compound & symmetry & theory & remark & result \\
\hline
half-Heusler TmNiSb(110) covered by B1 NaI(110), lattice match 2 & - & r²SCAN+rVV10 with HSE06 band edges & 4f levels left out & valence band offset (NaI relative to TmNiSb) -3.35 eV; conduction band offset (NaI relative to TmNiSb) 0.737 eV \\
NaSbO3/PbTiO3 on LaAl0.5Ga0.5O3(001) & - & a dielectric-dependent hybrid + SOC & - & valence band offset (NaSbO3 relative to PbTiO3) -2.31 eV; theoretical Eg(NaSbO3) 3.76 eV; theoretical Eg(PbTiO3) 2.24 eV \\
P-AuBr(001) covered by cubic Sc2O3(100) & - & r²SCAN+rVV10 with HSE06 band edges & - & valence band offset (Sc2O3 relative to AuBr) -2.29 eV; conduction band offset (Sc2O3 relative to AuBr) 0.892 eV \\
Fm-3m SrCl2(111) on R-3m GeSb2Te4(0001), fit 2 & - & r²SCAN+rVV10 & - & work per unit area to separate the interface into two free surfaces 0.170 J/m2; d_min (film–substrate) 3.56 Å; interface dipole 0.103 eV \\
P42/mnm MgF2(100) on R-3c Ba3W2O9(11-20) & - & r²SCAN+rVV10 & - & work per unit area to separate the interface into two free surfaces 0.492 J/m2; d_min (film–substrate) 2.03 Å; interface dipole 2.23 eV \\
Ta3N & Fddd & r²SCAN & - & formation energy per atom -0.73 eV atom⁻¹ \\
GaSe(0001) (P63/mmc) covered by rhombohedral NiBr2(0001) & - & r²SCAN+rVV10 with HSE06 band edges & - & valence band offset (NiBr2 relative to GaSe) -1.83 eV; conduction band offset (NiBr2 relative to GaSe) -0.339 eV \\
Fm-3m Ir(100) on I4/mmm Sr3Ti2O7(001) & - & r²SCAN+rVV10 with HSE06 band edges & this method failed a lab check: a barrier's change between two metals on one substrate & n-type barrier height 0.462 eV; p-type barrier height 2.99 eV \\
zircon-type TaBO4(110) with an α-W(110) overlayer & - & r²SCAN+rVV10 & this method failed a lab check: work of separation & work per unit area to separate the interface into two free surfaces 2.36 J/m2 \\
Fm-3m SrCl2(111) on P-3c1 Mg4Nb2O9(0001) & - & r²SCAN+rVV10 & - & work per unit area to separate the interface into two free surfaces 0.898 J/m2; d_min (film–substrate) 2.29 Å; interface dipole 2.67 eV \\
Ca-terminated CaSnO3(010) covered by Pt(001) & - & r²SCAN+rVV10 & this method failed a lab check: a work of adhesion's change between two substrates & reversible work per unit area to separate the interface into two free surfaces 1.44 J/m2; Wad (capped at 2γ_metal) 1.44 J/m2; wetting angle 115 ° \\
orthorhombic Sc2S3(001) covered by cubic CaF2(110) & - & r²SCAN+rVV10 with HSE06 band edges & - & valence band offset (CaF2 relative to Sc2S3) -5.60 eV; conduction band offset (CaF2 relative to Sc2S3) 1.96 eV \\
Pm-3m KMgF3(100) on I4/mmm Rb2CaH4(001) & - & r²SCAN+rVV10 & - & work per unit area to separate the interface into two free surfaces 0.414 J/m2; d_min (film–substrate) 2.05 Å; interface dipole 0.852 eV \\
tetragonal TiAl(001)/tetragonal SrO2(001) interface & - & r²SCAN+rVV10 with HSE06 band edges & this method failed a lab check: a barrier's change between two metals on one substrate & n-type barrier height 1.38 eV; p-type barrier height 3.33 eV \\
Fm-3m Pt(100) on P42/mnm RuO2(110) & - & r²SCAN+rVV10 & - & work per unit area to separate the interface into two free surfaces 2.08 J/m2; d_min (film–substrate) 1.92 Å; ΔΦ (Pt relative to RuO2) 0.338 eV \\
cubic HfO2(111) covered by cubic SrF2(111) & - & r²SCAN+rVV10 with HSE06 band edges & - & valence band offset (SrF2 relative to HfO2) -2.59 eV; conduction band offset (SrF2 relative to HfO2) 1.05 eV \\